Simulation summary

Ba4Sr4Ca4H5F19 (P3m1, No. 156), (01-11) face by DFT (r2SCAN) → surface energy γ 0.43 J/m²